When B2 NaCl (space group Pm-3m) is calculated with r2SCAN+SOC, the magnitude of the valence-band spin splitting is 0.00 meV, the linear-in-k valence-band spin-splitting parameter is 0.00 eV Å, the spin splitting Δ_CB is 0.00 meV and the linear spin-splitting coefficient of the conduction band is 0.00 eV Å.
When the rubidium potassium palladium fluoride RbK2PdF5 (space group P4/mbm) is calculated with r2SCAN+SOC, the magnitude of the valence-band spin splitting is 0.00 meV, the linear-in-k valence-band spin-splitting parameter is 0.00 eV Å, the spin splitting Δ_CB is 0.00 meV and the linear spin-splitting coefficient of the conduction band is 0.00 eV Å.
When KMg4Sb3 (space group P4/mmm) is calculated with r2SCAN+SOC, the magnitude of the valence-band spin splitting is 0.00 meV, the linear-in-k valence-band spin-splitting parameter is 0.00 eV Å, the spin splitting Δ_CB is 0.00 meV and the linear spin-splitting coefficient of the conduction band is 0.00 eV Å.
When BiGa2SbO8 (space group Cmmm) is calculated with r2SCAN+SOC, the magnitude of the valence-band spin splitting is 0.00 meV, the linear-in-k valence-band spin-splitting parameter is 0.00 eV Å, the spin splitting Δ_CB is 0.00 meV and the linear spin-splitting coefficient of the conduction band is 0.00 eV Å.
We ran r2SCAN+SOC on the sodium rhodium zirconium oxide Na2Rh2ZrO6 (space group C2/m) and found that its magnitude of the valence-band spin splitting is 0.00 meV, its linear-in-k valence-band spin-splitting parameter is 0.00 eV Å, its spin splitting Δ_CB is 0.00 meV and its linear spin-splitting coefficient of the conduction band is 0.00 eV Å.
When MoH2Br8 (space group C2/m) is calculated with r2SCAN+SOC, the magnitude of the valence-band spin splitting is 0.00 meV, the linear-in-k valence-band spin-splitting parameter is 0.00 eV Å, the spin splitting Δ_CB is 0.00 meV and the linear spin-splitting coefficient of the conduction band is 0.00 eV Å.
When Cs2Pt(CN)4Cl2 (space group C2/c) is calculated with r2SCAN+SOC, the magnitude of the valence-band spin splitting is 0.00 meV, the linear-in-k valence-band spin-splitting parameter is 0.00 eV Å, the spin splitting Δ_CB is 0.00 meV and the linear spin-splitting coefficient of the conduction band is 0.00 eV Å.
We ran r2SCAN+SOC on AcZnSbO5 (space group C2/c) and found that its magnitude of the valence-band spin splitting is 0.00 meV, its linear-in-k valence-band spin-splitting parameter is 0.00 eV Å, its spin splitting Δ_CB is 0.00 meV and its linear spin-splitting coefficient of the conduction band is 0.00 eV Å.
When the barium nickel sulfide BaNi2S4 (space group P2_1/m) is calculated with r2SCAN+SOC, the magnitude of the valence-band spin splitting is 0.00 meV, the linear-in-k valence-band spin-splitting parameter is 0.00 eV Å, the spin splitting Δ_CB is 0.00 meV and the linear spin-splitting coefficient of the conduction band is 0.00 eV Å.
We ran r2SCAN+SOC on CeTaO4Br (space group C2/m) and found that its magnitude of the valence-band spin splitting is 0.00 meV, its linear-in-k valence-band spin-splitting parameter is 0.00 eV Å, its spin splitting Δ_CB is 0.00 meV and its linear spin-splitting coefficient of the conduction band is 0.00 eV Å.
When the francium potassium yttrium chloride Fr2KYCl6 (space group Fm-3m) is calculated with r2SCAN+SOC, the magnitude of the valence-band spin splitting is 0.00 meV, the linear-in-k valence-band spin-splitting parameter is 0.00 eV Å, the spin splitting Δ_CB is 0.00 meV and the linear spin-splitting coefficient of the conduction band is 0.00 eV Å.
When the barium strontium fluoride BaSr3F8 (space group Pm-3m) is calculated with r2SCAN+SOC, the magnitude of the valence-band spin splitting is 0.00 meV, the linear-in-k valence-band spin-splitting parameter is 0.00 eV Å, the spin splitting Δ_CB is 0.00 meV and the linear spin-splitting coefficient of the conduction band is 0.00 eV Å.
When BaSrH2Cl2 (space group P4mm) is calculated with r2SCAN+SOC, the magnitude of the valence-band spin splitting is 0.00 meV, the linear-in-k valence-band spin-splitting parameter is 0.05 eV Å and the spin splitting Δ_CB is 0.00 meV.
When Cs2Sr2AsP (space group P4mm) is calculated with r2SCAN+SOC, the magnitude of the valence-band spin splitting is 8 meV, the linear-in-k valence-band spin-splitting parameter is 0.11 eV Å and the spin splitting Δ_CB is 0.00 meV.
When FeSbSe (space group P2_1/c) is calculated with r2SCAN+SOC, the magnitude of the valence-band spin splitting is 0.00 meV, the linear-in-k valence-band spin-splitting parameter is 0.00 eV Å, the spin splitting Δ_CB is 0.00 meV and the linear spin-splitting coefficient of the conduction band is 0.00 eV Å.
When C14H14CdN2O5 (space group P-1) is calculated with r2SCAN+SOC, the magnitude of the valence-band spin splitting is 0.00 meV, the linear-in-k valence-band spin-splitting parameter is 0.00 eV Å, the spin splitting Δ_CB is 0.00 meV and the linear spin-splitting coefficient of the conduction band is 0.00 eV Å.
We ran r2SCAN+SOC on C19H15ClN4O (space group Cc) and found that its magnitude of the valence-band spin splitting is 0.00 meV and its spin splitting Δ_CB is 0.00 meV.
We ran r2SCAN+SOC on CsTiSbO4 (space group P21/m) and found that its magnitude of the valence-band spin splitting is 0.00 meV, its linear-in-k valence-band spin-splitting parameter is 0.00 eV Å, its spin splitting Δ_CB is 0.00 meV and its linear spin-splitting coefficient of the conduction band is 0.00 eV Å.
When the strontium tin telluride SrSnTe2 (space group P4/mmm) is calculated with r2SCAN+SOC, the magnitude of the valence-band spin splitting is 0.00 meV, the linear-in-k valence-band spin-splitting parameter is 0.00 eV Å, the Δ_SO (conduction band) is 0.43 eV, the spin splitting Δ_CB is 0.00 meV and the linear spin-splitting coefficient of the conduction band is 0.00 eV Å.
When C5H6N4O3 (space group P2_1/c) is calculated with r2SCAN+SOC, the magnitude of the valence-band spin splitting is 0.00 meV, the linear-in-k valence-band spin-splitting parameter is 0.00 eV Å, the spin splitting Δ_CB is 0.00 meV and the linear spin-splitting coefficient of the conduction band is 0.00 eV Å.
We ran r2SCAN+SOC on K2Ti2S5 (space group C2/c) and found that its magnitude of the valence-band spin splitting is 0.00 meV, its linear-in-k valence-band spin-splitting parameter is 0.00 eV Å, its spin splitting Δ_CB is 0.00 meV and its linear spin-splitting coefficient of the conduction band is 0.00 eV Å.
When KMgCl3 (space group Pnma) is calculated with r2SCAN+SOC, the magnitude of the valence-band spin splitting is 0.00 meV, the linear-in-k valence-band spin-splitting parameter is 0.00 eV Å, the spin splitting Δ_CB is 0.00 meV and the linear spin-splitting coefficient of the conduction band is 0.00 eV Å.
We ran r2SCAN+SOC on KAuBr2Cl2 (space group C2/c) and found that its magnitude of the valence-band spin splitting is 0.00 meV, its linear-in-k valence-band spin-splitting parameter is 0.00 eV Å, its spin splitting Δ_CB is 0.00 meV and its linear spin-splitting coefficient of the conduction band is 0.00 eV Å.
When the potassium niobium fluoride K3NbF8 (space group P6_3mc) is calculated with r2SCAN+SOC, the magnitude of the valence-band spin splitting is 0.00 meV and the spin splitting Δ_CB is 0.00 meV.